Calculations on an N atom (in Cl3H5HfN3Ti; bonded to 2 H and Hf; donating an H bond to N) of the adsorbed product of the step Hf-N-H* + TiCl4 → Hf-N-TiCl3* + HCl (earlier: HfCl4 binds at N-H and loses Cl as HCl, then NH3 replaces the grafted group's Cl with NH2, releasing HCl (three times)) on (0001) face of beta-Si₃N₄ bearing 6.0 NH₂ and 6.0 NH species per square nanometre (θ = 0.67 nm⁻²) with PBEsol ΔSCF on r2SCAN+rVV10 geometries (remark: its lab check passed, but had no case like this; the product may have lower forms) yield an EB(N 1s) (adsorbate-free surface E_vac = 0, calibrated to one experimental line) of 401.07 eV and a nitrogen 1s core-electron binding energy shift (ΔCEBE) from the same level in the substrate of 0.52 eV. Calculations on an N atom (in C6H16NSi; bonded to 2 C and Si, and to Al of the surface) of the adsorbed product of the step SiH3* → SiH2* + H* (earlier: SiH3(NiPr2) dissociates at its bond to NiPr2) on clean α-Al₂O₃(0001) (θ = 0.73 nm⁻²) with HSE06 ΔSCF on r2SCAN+rVV10 geometries (remark: its lab check passed, but had no case like this; the product may have lower forms) yield an EB(N 1s) (adsorbate-free surface E_vac = 0, calibrated to one experimental line) of 403.09 eV.